Computed values

Q: What does DFT-LDA give for monoclinic BCa₂Co₂Si in C2/m?
A: The density of states within about 0.4 eV of the Fermi level is 0.561 states/eV per atom.

Task: estimate the BEEF-vdW result for monoclinic LuO₄W in P2/c.
Answer: density of states within about 0.4 eV of the Fermi level 0.471 states/eV per atom

Q: What does DFT (PBEsol) give for orthorhombic AgAlCuPt in Pmmm?
A: The density of states within about 0.4 eV of the Fermi level is 0.355 states/eV per atom and the highest zone-centre vibration of the computed cell is 273.4 cm⁻¹.

Task: estimate the DFT (PBEsol) result for hexagonal N₂NbV in P6̄.
Answer: density of states within about 0.4 eV of the Fermi level 0.205 states/eV per atom, shear modulus (Hill average) 235.7 GPa, Young's modulus (Hill average) 574.3 GPa, elastic constant C11 608.1 GPa, elastic constant C12 220.8 GPa and elastic constant C13 142.1 GPa

Task: estimate the r2SCAN+SOC result for orthorhombic Ir₂Ti₂Y in Fmmm.
Answer: density of states within about 0.4 eV of the Fermi level 0.817 states/eV per atom

Q: What does r2SCAN meta-GGA give for monoclinic Ag₁₀InSn in C2/m (+1.5% biaxial strain in the (001) plane) (remark: doubtful)?
A: The density of states within about 0.4 eV of the Fermi level is 0.255 states/eV per atom and the energy relative to the unstrained cell is 0.625 meV/atom.

Q: What does r2SCAN meta-GGA give for Nb3CuAu2Zn6 in Cmmm?
A: The density of states within about 0.4 eV of the Fermi level is 0.380 states/eV per atom.

Q: What does SOGGA give for tetragonal Pb₃Si₁₁ in I4̄m2?
A: The density of states within about 0.4 eV of the Fermi level is 0.141 states/eV per atom.

Q: What does DFT (PBEsol) give for orthorhombic RuTi in Cmmm?
A: The density of states within about 0.4 eV of the Fermi level is 0.855 states/eV per atom, the Drude plasma energy (mean over directions) is 6.927 eV and the resistivity times mean free path, ρλ (mean over directions) is 6.507 10⁻¹⁶ Ω m².

Q: What does DFT-LDA give for monoclinic Cu₄PbSnTe₆ in Cm?
A: The density of states within about 0.4 eV of the Fermi level is 0.337 states/eV per atom.

Task: estimate the DFT-LDA result for V3Co2Ir in C2/m.
Answer: density of states within about 0.4 eV of the Fermi level 1.171 states/eV per atom

Q: What does r2SCAN meta-GGA give for cubic AlN₄Ti₃ in Pm3̄m?
A: The density of states within about 0.4 eV of the Fermi level is 0.374 states/eV per atom, the shear modulus (Hill average) is 201.0 GPa, the Young's modulus (Hill average) is 488.6 GPa, the highest zone-centre vibration of the computed cell is 590.6 cm⁻¹, the energy of mixing from AlN and TiN in the Fm-3m structure is 130.7 meV/atom and the Poisson's ratio (Hill average) is 0.215.